With optB88-vdW//r2SCAN+rVV10, we obtain for HfCl4 adsorbed on a full inhibitor layer of butylsilane (bound by SiH3(nBu) → SiC4H11* + ½ H2; 4.7 per nm²), less one molecule per cell, on bare tungsten(110) (1.48 nm² cell) (remark: not checked against measurements; the reference layer relaxed to a lower form) a molecular adsorption energy (negative if bound) of -0.85 eV. With r2SCAN+rVV10, we obtain for H2 adsorbed on O-WF₅*-bearing amorphous HfO₂ surface with 6.7 OH per nm², made by O-H* + WF₆ → O-WF₅* + HF (1.19 nm² cell) (remark: not checked against measurements; one patch of a glass that a learned potential made; the precursor's own reaction is doubtful) a molecular adsorption energy (negative if bound) of -0.14 eV. With HSE06-D3(BJ)//r2SCAN+rVV10, we obtain for SiH2I2 adsorbed on a full inhibitor layer of (dimethylamino)trimethylsilane (bound by SiMe3(NMe2) + H* → SiC3H9* + C2H7N; 2.8 per nm²), less one molecule per cell, on amorphous SiO₂ with 4.1 OH/nm² (1.45 nm² cell) (remark: not checked against measurements; one patch of a glass that a learned potential made; the slab has a lower form) a molecular adsorption energy (negative if bound) of -0.70 eV. Calculations on dimethylbis(methylcyclopentadienyl)hafnium adsorbed on a full inhibitor layer of (dimethylamino)trimethylsilane (bound by SiMe3(NMe2) → SiC5H14N* + ½ H2; 1.9 per nm²) on bare ruthenium(0001) (1.57 nm² cell) with r2SCAN+rVV10 (remark: not checked against measurements) yield a molecular adsorption energy (negative if bound) of -0.75 eV. With r2SCAN+rVV10, we obtain for HfCl4 adsorbed on a full inhibitor layer of thiophene (bound by thiophene → C4H3S* + ½ H2; 4.7 per nm²), less one molecule per cell, on bare copper(111) (1.48 nm² cell) (remark: not checked against measurements; the inhibitors move aside, over an unknown barrier) a molecular adsorption energy (negative if bound) of -0.61 eV. Calculations on RuO4 adsorbed on a full inhibitor layer of butyltrihydroxysilane (bound by Si(nBu)(OH)3 → SiC4H11O3* + ½ H2; 5.6 per nm²), less one molecule per cell, on clean (100) surface of TiN (1.78 nm² cell) with rev-vdW-DF2//r2SCAN+rVV10 (remark: not checked against measurements; includes a rearrangement of the surface; its electronic state is in doubt; the adsorbed precursor is ionized, so this holds only at about one per cell) yield a molecular adsorption energy (negative if bound) of -1.10 eV. With HSE06-D3(BJ)//r2SCAN+rVV10, we obtain for MoCl5 adsorbed on a full inhibitor layer of acetic acid (bound by AcOH + OH* → C2H3O2* + H2O; 3.4 per nm²), less one molecule per cell, on amorphous WO3 with 4.1 OH per nm² (a model of tungsten's native oxide) (1.46 nm² cell) (remark: not checked against measurements; one patch of a glass that a learned potential made) a molecular adsorption energy (negative if bound) of -1.21 eV.